DFT results

Calculations on the (023) facet of Zr3S (Cmcm) with r²SCAN yield a work function of 3.78 eV.
Calculations on the (10-1) facet of As4Se4 (P21/c) with r2SCAN+rVV10 yield a surface energy of 0.20 J/m2.
With r²SCAN, we obtain for the (210) facet of LiCaBi (Pnma) an ionization potential of 4.21 eV.
Calculations on YTiSi (P4/nmm) with r²SCAN yield a density of 4.41 g/cm³, an energy above competing phases of -34 meV/atom, a cohesive energy of 5.23 eV/atom and a states at Fermi level of 0.40 per eV per atom.